MnP-type MoAs [Pnma] by DFT (r2SCAN) => V/N 16.3 Å³ per atom
PdMg2Ca [Cmcm, #63] by DFT (r2SCAN) => formation enthalpy -0.48 eV per atom
Si: the Si(001) surface with 2 F and 2 O added, structure 44c237 by PBEsol => energy referenced to the starting point -1.73 eV
F–Si(NH)–S–Si(O)–Cl dimers by DFT (PBE) => destabilization energy from strain and crowding 2.16 eV per dimer, ionization energy 5.85 eV
AlInS3 [I4_1/amd, #141] by DFT (r2SCAN) => calculated density 3.69 g/cc, decomposition energy (negative if stable) 40 meV/atom, crystal binding energy relative to isolated atoms 3.95 eV per atom
Cr2BiAgO8(112) [I-4, #82] by band alignment in G0W0 (on r2SCAN's bands) => IP (G0W0, most stable surface) 7.65 eV, G0W0 electron affinity 5.23 eV
Si-face 3C-SiC(111) with mixed Br/H/OLi termination (1/3 ML each) under −2.3% strain by r2SCAN => IP 4.41 eV
SnPt2Pa [Fm-3m, #225] by DFT (r2SCAN) => calculated density 15.21 g/cc, decomposition energy (negative if stable) 113 meV/atom, crystal binding energy relative to isolated atoms 6.05 eV per atom, DOS at the Fermi level 1.02 per eV per atom
ZrN/HfO2 (1.8 nm)/SiO2 (0.82 nm) with 1 Al and 1 Y in the cap plane by LDA => V_th -0.668 V, channel charge density 20.7 10¹²/cm², effective work function 3.54 eV, work of separation (WoS) 5.51 J m⁻²
CdSrGeS4 [I-4, #82] by DFT (r2SCAN) => magnetic moment per atom 0.00 Bohr magnetons per atom
Ge2SeS [P2_1/m, #11] by r2SCAN+rVV10 => calculated density 4.76 g/cc, decomposition energy (negative if stable) 30 meV/atom, crystal binding energy relative to isolated atoms 3.72 eV per atom
HfO2: polar orthorhombic HfO2 with 5 H added, in charge state +1, structure 3bba65 by PBEsol => energy referenced to the starting point -0.59 eV
BiNiNd [F-43m, #216] by DFT (r2SCAN) (remark: 4f levels left out) => theoretical smallest direct band-gap energy E_g,dir 1.01 eV
garnet-type Sc2Sr3Ge3O12 by DFT (r2SCAN) => V/N 13.1 Å³ per atom
GdLiO2 [R-3m, #166] by DFT (r2SCAN) => calculated density 6.57 g/cc, decomposition energy (negative if stable) 75 meV/atom, crystal binding energy relative to isolated atoms 5.82 eV per atom
Ag2Si2O5 [Pc, #7] by DD-r2SCANH with spin-orbit coupling => theoretical energy gap 4.49 eV
Rh2BaGe2 [I4/mmm, #139] by DFT (r2SCAN) => calculated density 7.58 g/cc, decomposition energy (negative if stable) -104 meV/atom, crystal binding energy relative to isolated atoms 4.96 eV per atom, DOS at the Fermi level 0.22 per eV per atom
CrCl2 [P-4m2, #115] by r2SCAN+rVV10 (remark: the magnetic order is undecided) => maximum atomic magnetic moment μ_max 3.37 μB, magnetic polarization J 0.64 T, abs((N_↑ − N_↓)/(N_↑ + N_↓)) at E_F 100 %, energy of the lowest non-ferromagnetic order relative to the ferromagnetic state 0.0 meV per magnetic atom [experimental value: CrCl2 (distorted rutile, Pnnm): ordered moment 3.86 μB (for Cr)]
InPt2Gd(0001) [P6_3/mmc, #194] by RPBE => CH3 adsorption energy (RPBE) 0.59 eV, carbon adsorption energy calculated with the RPBE functional 3.23 eV, relative adsorption energy E_ad(C) − E_ad(CH3) at the RPBE level 2.64 eV
Al5Pt7Ir6Zr2 [P4/mmm, #123] by DFT (r2SCAN) => V/N 14.8 Å³ per atom
H|Si3|NC at +1.5% strain with 12×10¹² holes per cm² by LDA (rigid bands) => Stark shift of the band gap -39 meV, V_gate -1.36 V, CET 1.74 nm
Bi7K3Se12 [P-3, #147] by r2SCAN+rVV10 => V/N 33.2 Å³ per atom
AcYS3 [Pnma, #62] by r2SCAN+rVV10 => magnetic moment per atom 0.00 Bohr magnetons per atom
Cd2Sb2O7 [Imma, #74] by r2SCAN+rVV10 => calculated density 7.11 g/cc, decomposition energy (negative if stable) 12 meV/atom, crystal binding energy relative to isolated atoms 4.16 eV per atom
CsNiAs [Pnma] by DFT (r2SCAN) => formation enthalpy -0.45 eV per atom
CuY2KTe4 [P2/m, #10] by DFT (r2SCAN) => magnetic moment per atom 0.00 Bohr magnetons per atom
Ruddlesden–Popper SnCs2I2Cl2 by vdW-DF-cx => formation enthalpy -1.48 eV per atom
Ba2PdH [Fd-3m] by DFT (r2SCAN) => V/N 30.4 Å³ per atom
SrRe4Al8 [I4/mmm] by the learned potential PET-MAD, at its own relaxed structure and not DFT's => mean atomic volume of the MLFF-optimized structure 16.79 Å³ per atom, formation energy ΔE_f with structures relaxed and evaluated by a machine-learned interatomic potential -0.279 eV per atom, ΔE_MLIP vs. competing phases (all phases MLIP-relaxed) 51 meV/atom
1 µm of GaAs, doped to 1e15 cm⁻³ by PBE phonon scattering with HSE06-matched bands in an energy-diffusion equation => electron drift velocity v_d at breakdown 0.512 10⁷ cm/s
ilmenite-type VCuO3 [R-3, #148] by DFT (r2SCAN) => optical dielectric constant calculated with r2SCAN 18.14
OsNpB4 [Cmmm, #65] by DFT (r2SCAN) => calculated density 12.63 g/cc, decomposition energy (negative if stable) -38 meV/atom, crystal binding energy relative to isolated atoms 6.76 eV per atom, DOS at the Fermi level 0.42 per eV per atom